{"compound": "amorphous InGaZnO4", "system": "O atom (bonded to 2 In and 1 Zn; 2.78 Å from the defect) at interstitial H (charge -1; as H on metal; nearest metals Ga at 1.6 Å, Ga at 2.1 Å, Zn at 3.3 Å, In at 3.3 Å and Ga at 3.3 Å)", "method": "r2SCAN", "remark": "such values missed their lab check; a learned potential made the glass; usually not the lowest form at this charge", "C_Q(¹⁷O) [MHz]": 3.60, "quadrupolar asymmetry parameter ηQ": 0.25}